Computed values

* SnO, ultrathin sheet, in-plane ε$_{xx}$ = ε$_{yy}$ = -0.5%: DFT-LDA (remark: without LO-TO splitting) highest optical phonon frequency at Γ 590 cm-1
* ZrN (P6$_3$/mmc, no. 194), under biaxial strain of +3% in the (0001) plane, other dimensions fixed: DFT (PBEsol) lowest ω$_{opt}$(Γ) (< 0 if imaginary) 158.3 cm-1
* BiSbSeTe2 (R3m), +2.4% biaxial strain in the (0001) plane: PBE+D3(BJ) strain energy 7.673 meV atom⁻¹, half-trace of the in-plane stress tensor (compression negative) 1.634 GPa
* AgInSn (Cm, no. 8): DFT-LDA mean atomic volume 23 A^3/atom
* Mn$_7$Pd$_4$Cu$_{17}$ (P4mm, no. 99): DFT (PBE) max. atomic spin moment m$_s$ 3.780 μB
* MgZnGeO$_4$ (Imma, no. 74): DFT (PBEsol) first-shell O bond distance (max.) 2.155 Å
* AlGa$_3$O$_6$ (R3, no. 146), keeping the Sc$_3$AlO$_6$ lattice: DFT (PBEsol) hole effective mass m$_h$* harmonically averaged over directions 1.631 mₑ
* hexagonal diamond Si (P63/mmc): GFN1-xTB (tight binding) computed direct gap E$_g$,dir 0.865 eV [measured: Si (phase not stated): smallest direct gap 3.4 eV (4.2 K, at the Γ point)]